Computed values

clean InP(001)-2×4 with mixed dimers, neutral B atom on In's site, 2.77 nm² cell | r²SCAN+rVV10 (remark: includes a rearrangement of the surface) | mean length of the B atom's bonds to the host (in the second atomic layer (a fourfold site next to one cation)) 1.95 Å
cubic indium(III) phosphide in F-43m, #216, interstitial Be at the In core of the 90° Shockley partial, Burgers vector 1/6⟨112⟩, line along ⟨110⟩, glide plane (111), core structure: glide set, with the double-period reconstruction, one defect per 16.7 Å of line | r2SCAN (remark: this method missed its lab check in Si; the clean core has a lower form, which was corrected for; the core shifts or is rebuilt, so it depends on the defects' spacing; includes the potential of a charged line, which depends on the cell) | binding energy to the dislocation (positive = attractive) at a Fermi level 0.54 eV above the VBM 1.50 eV | binding energy to the dislocation (positive = attractive) at a Fermi level 1.03 eV above the VBM 1.50 eV
ZrC in Fm-3m, K migration by the vacancy mechanism, on Zr's site, paired with a vacancy of Zr | PBEsol on r²SCAN geometries (remark: not checked against measurements; a lower path may be missing; activation energies built on it missed their lab check) | migration energy for three-dimensional diffusion 5.18 eV | maximum saddle-point energy of the dopant-moving jumps, with the lowest dopant–vacancy pair as zero 5.18 eV
hydroxylated α-Al2O3(0001), with 15.3 bridging OH per nm², reaction O-Ti(OiPr)3* + H2O → O-Ti(OH)(OiPr)2* + iPrOH (co-reactant's ligand exchange; following O-H* + Ti(OiPr)4 → O-Ti(OiPr)3* + iPrOH; the grafted Ti is bonded to one O and two OH of the surface), 1.37 nm² cell | HSE06-D3(BJ)//r²SCAN+rVV10 | calculated thin-slab band gap including surface states before the reaction 5.59 eV | highest occupied level of the slab relative to the vacuum level before the reaction -6.65 eV | energy of the slab's lowest unoccupied state relative to the vacuum level before reaction -1.06 eV | calculated thin-slab E_g at the TS including surface states 5.12 eV | calculated thin-slab band gap including surface states after the reaction and removal of any gaseous product 5.34 eV | highest occupied level of the slab relative to the vacuum level after the reaction and removal of any gaseous product -6.46 eV
amorphous ternary oxide containing gallium and zinc in a mole ratio of 1 to 5, Zn atom (bonded to 4 O at 1.84 to 2.09 Å), defect-free, quenched sample 5 | HSE06 on r²SCAN geometries (remark: such values missed their lab check; a learned potential made the glass) | QCC C_Q for Zn-67 -30.7 MHz
α-cristobalite SiO2(101) with 4.9 single silanols per nm², band of the Si-O stretch of O bonded to Al and Si (mixed with the Al-O stretch of O bonded to Al and Si; one mode per cell) at the reacting site after the step O-SiMe3* + AlMe3 → O-AlMe2* + SiMe4 (earlier: SiMe3(NMe2) binds at O-H and loses NMe2 as HNMe2), 1.6 nm² cell | PBEsol (remark: the product may have lower forms) | mean length of the bonds involved in the stretch 1.596 Å
bare (111) slab of bixbyite-phase Y2O3, surface O atom (bonded to H and 3 Y; 0.2 Å above the adsorbate-free surface's top heavy atom) beside reacted hexafluoroacetylacetone (enol) (split into C5HF6O2 (on Y) and H (on O)), coverage 0.52 per nm² | r²SCAN+rVV10 (remark: other products may be lower) | bonded O–H distance 0.96 Å | minimum bond distance r_min(O–Y) 2.40 Å | longest O–Y bond length 2.41 Å
NH2NH adsorbed on Ir(111) precovered with 1.2 (EtCp) per nm², 1.61 nm² cell | optB88-vdW//rev-vdW-DF2 (remark: the same calculation in rev-vdW-DF2 missed its lab check on clean surfaces) | formation energy referenced to gas-phase NH3 and H2 0.77 eV